{"compound": "La5RuBi2", "space_group": "Pnma, orthorhombic", "method": "r²SCAN+rVV10", "⟨V_Bader⟩(La) [Å3]": 27.1, "⟨V_Bader⟩(Ru) [Å3]": 32.7, "⟨V_Bader⟩(Bi) [Å3]": 42.7}
{"compound": "Zr4InGeC2", "space_group": "P-6m2", "method": "DFT-r2SCAN", "⟨V_Bader⟩(Zr) [Å3]": 14.1, "⟨V_Bader⟩(In) [Å3]": 29.2, "⟨V_Bader⟩(Ge) [Å3]": 24.8, "⟨V_Bader⟩(C) [Å3]": 14.8}
{"compound": "La2RhPtIn4", "space_group": "Amm2, orthorhombic", "method": "DFT-r2SCAN", "⟨V_Bader⟩(La) [Å3]": 23.1, "⟨V_Bader⟩(Rh) [Å3]": 23.3, "⟨V_Bader⟩(Pt) [Å3]": 26.3, "⟨V_Bader⟩(In) [Å3]": 23.2}
{"compound": "LaFe2Br8", "space_group": "Cm, monoclinic", "method": "r²SCAN+U+rVV10", "⟨V_Bader⟩(La) [Å3]": 22.1, "⟨V_Bader⟩(Fe) [Å3]": 13.4, "⟨V_Bader⟩(Br) [Å3]": 39.2}
{"compound": "Li3CrO4Cl", "space_group": "P4/nmm, tetragonal", "method": "DFT-r2SCAN", "⟨V_Bader⟩(Li) [Å3]": 3.3, "⟨V_Bader⟩(Cr) [Å3]": 7.0, "⟨V_Bader⟩(Cl) [Å3]": 27.8, "⟨V_Bader⟩(O) [Å3]": 15.8}
{"compound": "Cs2CuBr2Cl2", "space_group": "Cmce", "method": "r²SCAN+U+rVV10", "⟨V_Bader⟩(Cs) [Å3]": 37.4, "⟨V_Bader⟩(Cu) [Å3]": 12.0, "⟨V_Bader⟩(Br) [Å3]": 40.6, "⟨V_Bader⟩(Cl) [Å3]": 27.6}
{"compound": "Ni13Pt3", "space_group": "Amm2, orthorhombic", "method": "DFT-r2SCAN", "⟨V_Bader⟩(Ni) [Å3]": 10.5, "⟨V_Bader⟩(Pt) [Å3]": 16.2}
{"compound": "Ti6RhTe2", "space_group": "P-62m, hexagonal", "method": "DFT-r2SCAN", "⟨V_Bader⟩(Ti) [Å3]": 12.7, "⟨V_Bader⟩(Rh) [Å3]": 26.0, "⟨V_Bader⟩(Te) [Å3]": 29.0}
{"compound": "Y8P3Te4S", "space_group": "R-3m", "method": "r²SCAN+rVV10", "⟨V_Bader⟩(Y) [Å3]": 16.0, "⟨V_Bader⟩(P) [Å3]": 31.3, "⟨V_Bader⟩(Te) [Å3]": 39.1, "⟨V_Bader⟩(S) [Å3]": 28.6}
{"compound": "AgBiF4", "space_group": "I4_1md, tetragonal", "method": "DFT-r2SCAN", "⟨V_Bader⟩(Ag) [Å3]": 21.8, "⟨V_Bader⟩(Bi) [Å3]": 18.2, "⟨V_Bader⟩(F) [Å3]": 17.3}
{"compound": "ordered CsAgSe0.5S0.5", "space_group": "P2_1/m, monoclinic", "method": "r²SCAN+rVV10", "⟨V_Bader⟩(Cs) [Å3]": 42.0, "⟨V_Bader⟩(Ag) [Å3]": 32.3, "⟨V_Bader⟩(Se) [Å3]": 40.6, "⟨V_Bader⟩(S) [Å3]": 34.3}
{"compound": "ScGa7", "space_group": "Fm-3m, cubic", "method": "DFT-r2SCAN", "⟨V_Bader⟩(Sc) [Å3]": 11.6, "⟨V_Bader⟩(Ga) [Å3]": 18.4}
{"compound": "NaTa2Si2O8(PO4)", "space_group": "Cc, monoclinic", "method": "DFT-r2SCAN", "⟨V_Bader⟩(Na) [Å3]": 9.8, "⟨V_Bader⟩(Ta) [Å3]": 8.9, "⟨V_Bader⟩(Si) [Å3]": 2.8, "⟨V_Bader⟩(P) [Å3]": 2.8, "⟨V_Bader⟩(O) [Å3]": 17.0}
{"compound": "C13H32Br2N2O2", "space_group": "P1, triclinic", "method": "r²SCAN+rVV10", "⟨V_Bader⟩(C) [Å3]": 8.4, "⟨V_Bader⟩(H) [Å3]": 5.5, "⟨V_Bader⟩(O) [Å3]": 20.2, "⟨V_Bader⟩(N) [Å3]": 7.2, "⟨V_Bader⟩(Br) [Å3]": 40.5}
{"compound": "NiRh2Te4", "space_group": "C2/m, monoclinic", "method": "DFT-r2SCAN", "⟨V_Bader⟩(Ni) [Å3]": 12.3, "⟨V_Bader⟩(Rh) [Å3]": 17.5, "⟨V_Bader⟩(Te) [Å3]": 26.1}
{"compound": "Mg3Hg", "space_group": "P63/mmc", "method": "DFT-r2SCAN", "⟨V_Bader⟩(Mg) [Å3]": 8.7, "⟨V_Bader⟩(Hg) [Å3]": 60.5}
{"compound": "Li2CdSnBr6", "space_group": "R3, rhombohedral", "method": "r²SCAN+rVV10", "⟨V_Bader⟩(Li) [Å3]": 3.9, "⟨V_Bader⟩(Cd) [Å3]": 17.4, "⟨V_Bader⟩(Sn) [Å3]": 23.5, "⟨V_Bader⟩(Br) [Å3]": 36.7}
{"compound": "Mn2Nb3VO12", "space_group": "Pc, monoclinic", "method": "r²SCAN+U", "⟨V_Bader⟩(Mn) [Å3]": 9.6, "⟨V_Bader⟩(Nb) [Å3]": 9.3, "⟨V_Bader⟩(V) [Å3]": 6.6, "⟨V_Bader⟩(O) [Å3]": 12.7}
{"compound": "LiCaAlSi2", "space_group": "I-4m2, tetragonal", "method": "DFT-r2SCAN", "⟨V_Bader⟩(Li) [Å3]": 3.3, "⟨V_Bader⟩(Ca) [Å3]": 14.3, "⟨V_Bader⟩(Al) [Å3]": 10.3, "⟨V_Bader⟩(Si) [Å3]": 32.5}
{"compound": "NiH3IO6·6H2O", "space_group": "Pc, monoclinic", "method": "r²SCAN+rVV10", "⟨V_Bader⟩(Ni) [Å3]": 8.8, "⟨V_Bader⟩(H) [Å3]": 1.6, "⟨V_Bader⟩(I) [Å3]": 8.5, "⟨V_Bader⟩(O) [Å3]": 15.5}
{"compound": "HfSiTe", "space_group": "P4/nmm, tetragonal", "method": "r²SCAN+rVV10", "⟨V_Bader⟩(Hf) [Å3]": 14.3, "⟨V_Bader⟩(Si) [Å3]": 18.5, "⟨V_Bader⟩(Te) [Å3]": 33.7}
{"compound": "Mn2Ni9In", "space_group": "P4/mmm", "method": "DFT-r2SCAN", "⟨V_Bader⟩(Mn) [Å3]": 10.1, "⟨V_Bader⟩(Ni) [Å3]": 11.8, "⟨V_Bader⟩(In) [Å3]": 13.9}
{"compound": "Nb8Pt", "space_group": "I4/mmm, tetragonal", "method": "DFT-r2SCAN", "⟨V_Bader⟩(Nb) [Å3]": 17.0, "⟨V_Bader⟩(Pt) [Å3]": 22.5}
{"compound": "Sr3Pd2Al", "space_group": "P2_1/c, monoclinic", "method": "DFT-r2SCAN", "⟨V_Bader⟩(Sr) [Å3]": 22.9, "⟨V_Bader⟩(Pd) [Å3]": 43.2, "⟨V_Bader⟩(Al) [Å3]": 17.5}